DFT results

Calculations on Cl on the O site in V2Te2O9 (space group P21/c) (at (0.19, 0.64, 0.95) on a 4e lattice site) with r2SCAN with HSE06 band edges yield an ε(+/0) − Ev of 2.14 eV and an Ec − ε(+/0) of 1.09 eV. With r2SCAN+rVV10 with HSE06 band edges, we obtain for a Se monovacancy in ordered MgTe0.25Se0.5S0.25 (space group P-4m2) (remark: further charges may be stable) an ε(2+/0) − Ev of 1.19 eV and an Ec − ε(2+/0) of 1.67 eV.